BNaO₂ [#167], window: 1100 1550 by r2SCAN => Raman shift of the strongest line from 1100 to 1550 cm⁻¹ 1475 cm^-1, Raman scattering efficiency of the strongest peak in the 1100–1550 cm⁻¹ range 0.5 10⁻⁹ per cm and steradian, combined scattering efficiency of all Raman peaks from 1100 to 1550 cm⁻¹ (longitudinal optical phonons omitted) 0.6 10⁻⁹ per cm and steradian, Raman area ratio A_peak/A_total (strongest peak within 1100–1550 cm⁻¹ over full spectrum) 1 %, highest Γ-point phonon frequency without LO–TO splitting 1582 cm^-1